a single Al adatom on bare Si(100), with buckled dimers (p(2×2)), unreacted with the surface by r2SCAN+rVV10 (remark: this method missed its lab check) => adatom adsorption energy vs. free atom, sign chosen so that positive means bound 3.28 eV
ruthenium adatom on iridium (111), unreacted with the surface by GGA-PBEsol (remark: the same calculation in r2SCAN+rVV10 missed its lab check) => adatom adsorption energy vs. free atom, sign chosen so that positive means bound 5.67 eV